First-principles data

r²SCAN run on Sn9Ge3Si8 (space group C2) finished: average distance between Ge and its 4 nearest neighbours = 2.598 Å, average distance between Sn and its 4 nearest neighbours = 2.627 Å
r2SCAN+D3(BJ) run on ThSe2Cl2 (space group C2/m), sheet, 3 layers finished: conduction-band effective mass = 1.45 m_0
SCAN run on Hf2ZrC3 (space group P-3m1), neutral Zr vacancy, 36-atom cell finished: electronic density of states near the Fermi level (within about 0.4 eV) = 0.284 states/eV per atom
WC run on cesium rubidium manganese iodide (CsRbMnI6) (space group F-43m) finished: modulus of rigidity (Hill average) = 5.15 GPa, aggregate Young's modulus Y (VRH) = 14.16 GPa, maximum phonon frequency at Γ (simulation cell) = 211.9 cm⁻¹, largest local magnetic moment (spin contribution) = 3.230 Bohr magnetons, ν_H = 0.375
PBEsol run on lithium gold phosphide (LiAuP2) (space group C2/m), mercury replacing gold, 1-in-12 replacement finished: theoretical gap between the highest occupied and lowest unoccupied levels = 0.000 eV
MS0 run on Sr-Ca-Mg compound SrCa3Mg (space group Pm-3m), lithium replacing magnesium, 1-in-6 replacement finished: electronic density of states near the Fermi level (within about 0.4 eV) = 0.967 states/eV per atom
rMS-RPBEl run on Nb5Bi (space group Cmmm), (100) surface, 4.6 Å film (remark: doubtful) finished: electronic density of states near the Fermi level (within about 0.2 eV) = 0.834 states/eV per atom
r2SCAN+SOC run on cuprite (dicopper oxide), rhenium replacing copper, 1-in-16 replacement finished: ΔE_sub = 3.44 eV